Ca₃LaY₃Te₈ in R-3m, neutral Te-on-Ca antisite defect, cell size N_atoms = 30 by r²SCAN (remark: doubtful: the cell, or its vacuum, may be too small for this result) -> mean outward shift of the defect site's first shell of neighbours 0.228 Å, largest shift of a host atom 0.526 Å
Ta₂TiSi₃C₆ in P3m1, neutral Ti-on-Ta antisite defect (site 1 of 2), cell size N_atoms = 36 by r²SCAN -> mean outward shift of the defect site's first shell of neighbours -0.021 Å, largest shift of a host atom 0.035 Å
MgAuIn in P-62m, neutral In vacancy, 27-atom cell by r²SCAN -> mean outward shift of the defect site's first shell of neighbours -0.106 Å, largest shift of a host atom 0.273 Å
Al₃NP₂ in P3m1, neutral P-on-Al antisite defect (site 2 of 6), cell size N_atoms = 36 by r²SCAN -> mean outward shift of the defect site's first shell of neighbours 0.069 Å, largest shift of a host atom 0.328 Å
PtAgF₆ in R-3, neutral Ag-on-Pt antisite defect, cell size N_atoms = 32 by r²SCAN -> mean outward shift of the defect site's first shell of neighbours 0.143 Å, largest shift of a host atom 0.339 Å
AlB₄N₅ in Imm2, neutral Al-on-B antisite defect (site 2 of 2), cell size N_atoms = 50 by HSE -> mean outward shift of the defect site's first shell of neighbours 0.192 Å, largest shift of a host atom 0.210 Å
TiWSi in Pnma, neutral Ti vacancy, 24-atom cell by r²SCAN -> mean outward shift of the defect site's first shell of neighbours -0.023 Å, largest shift of a host atom 0.142 Å
Cd₆SSeTe₄ in Cm, neutral missing Cd atom (site 2 of 6), cell size N_atoms = 24 by GGA-PBEsol -> mean outward shift of the defect site's first shell of neighbours -0.268 Å, largest shift of a host atom 0.363 Å
Cd₂SSe in R3m, neutral missing Cd atom (site 2 of 8), cell size N_atoms = 48 by r²SCAN -> mean outward shift of the defect site's first shell of neighbours -0.072 Å, largest shift of a host atom 0.262 Å
MgPd₄In₃ in I4/mmm, neutral Pd-on-Mg antisite defect, cell size N_atoms = 32 by r²SCAN -> mean outward shift of the defect site's first shell of neighbours 0.031 Å, largest shift of a host atom 0.092 Å
Zr₄CoNi in I422, neutral Co-on-Ni antisite defect, cell size N_atoms = 24 by r²SCAN -> mean outward shift of the defect site's first shell of neighbours -0.012 Å, largest shift of a host atom 0.043 Å
CsK₃Au₂Sb₂ in Pm, neutral Au-on-Cs antisite defect, cell size N_atoms = 32 by r²SCAN -> mean outward shift of the defect site's first shell of neighbours -0.234 Å, largest shift of a host atom 1.422 Å
TaRu₂RhAl₂ in P4mm, neutral missing Al atom (next to 5 Al, 4 Rh, 4 Ru and 1 Ta), cell size N_atoms = 48 by r²SCAN -> mean outward shift of the defect site's first shell of neighbours -0.029 Å, largest shift of a host atom 0.111 Å
VNi₂Te₃ in P2₁/m, neutral Te-on-Ni antisite defect (8-fold site), cell size N_atoms = 24 by rVV10 -> mean outward shift of the defect site's first shell of neighbours 0.207 Å, largest shift of a host atom 0.723 Å
In5Al2Sb7 in P1, neutral In vacancy (site 1 of 3), 28-atom cell by r²SCAN -> mean outward shift of the defect site's first shell of neighbours -0.352 Å, largest shift of a host atom 0.451 Å
Fr₂AgGaF₆ in Fm-3m, neutral missing F atom, cell size N_atoms = 30 by r²SCAN -> mean outward shift of the defect site's first shell of neighbours 0.096 Å, largest shift of a host atom 0.642 Å
Ba₃Pt₄Zn₇ in P-1, neutral Zn-on-Pt antisite defect (7-fold site), cell size N_atoms = 28 by r²SCAN -> mean outward shift of the defect site's first shell of neighbours 0.010 Å, largest shift of a host atom 0.053 Å
Pd₃NiGe₄ in Pm, neutral missing Pd atom (site 2 of 3), cell size N_atoms = 32 by r²SCAN -> mean outward shift of the defect site's first shell of neighbours -0.082 Å, largest shift of a host atom 0.289 Å
RhAl₃ in P4₂/mnm, neutral missing Al atom (8-fold site), cell size N_atoms = 32 by r²SCAN -> mean outward shift of the defect site's first shell of neighbours -0.129 Å, largest shift of a host atom 0.485 Å
Hf₃Zr₃Ti₂N₈ in Cm, neutral missing N atom (next to 2 Hf, 2 Ti and 2 Zr), cell size N_atoms = 48 by r²SCAN -> mean outward shift of the defect site's first shell of neighbours 0.050 Å, largest shift of a host atom 0.078 Å
Ni6In2C in Fm-3m, neutral C vacancy, 36-atom cell by r²SCAN -> mean outward shift of the defect site's first shell of neighbours -0.019 Å, largest shift of a host atom 0.042 Å
Sr₂Pd₄AuGa₃ in P-4m2, neutral missing Pd atom (site 1 of 3), cell size N_atoms = 30 by r²SCAN -> mean outward shift of the defect site's first shell of neighbours -0.170 Å, largest shift of a host atom 0.244 Å
Sc4In3AlN8 in Pm, neutral Al-on-In antisite (site 1 of 3), 32-atom cell by r²SCAN -> mean outward shift of the defect site's first shell of neighbours -0.124 Å, largest shift of a host atom 0.172 Å
Ca₂Pt₄ZnSn₃ in P-4m2, neutral missing Sn atom (5-fold site), cell size N_atoms = 30 by r²SCAN -> mean outward shift of the defect site's first shell of neighbours -0.296 Å, largest shift of a host atom 0.757 Å
Hf₃Ta₂NbN₆ in P3m1, neutral missing Nb atom, cell size N_atoms = 48 by r²SCAN -> mean outward shift of the defect site's first shell of neighbours 0.062 Å, largest shift of a host atom 0.106 Å
Sr₄YSe₅ in I4/m, neutral missing Sr atom, cell size N_atoms = 30 by r²SCAN -> mean outward shift of the defect site's first shell of neighbours 0.073 Å, largest shift of a host atom 0.152 Å
SnSTe in Imma, neutral missing Te atom, cell size N_atoms = 36 by r²SCAN -> mean outward shift of the defect site's first shell of neighbours 0.122 Å, largest shift of a host atom 0.420 Å
SrZnSb₂ in P4/nmm, neutral missing Sb atom (8-fold site), cell size N_atoms = 32 by r²SCAN -> mean outward shift of the defect site's first shell of neighbours -0.036 Å, largest shift of a host atom 0.062 Å
In₂AlAs₃ in P2₁, neutral missing As atom (next to 1 Al and 3 In), cell size N_atoms = 48 by r²SCAN -> mean outward shift of the defect site's first shell of neighbours -0.201 Å, largest shift of a host atom 0.714 Å
Ni12P5 in P-1, neutral Ni vacancy (12-fold site), 34-atom cell by GGA-PBEsol -> mean outward shift of the defect site's first shell of neighbours -0.049 Å, largest shift of a host atom 0.335 Å
orthorhombic LaYbO₃ in Pnma, neutral missing Yb atom, cell size N_atoms = 40 by GGA-PBEsol -> mean outward shift of the defect site's first shell of neighbours 0.139 Å, largest shift of a host atom 0.355 Å
Zr8CN7 in P4/mmm, neutral Zr vacancy (site 2 of 4), 32-atom cell by r²SCAN -> mean outward shift of the defect site's first shell of neighbours 0.087 Å, largest shift of a host atom 0.138 Å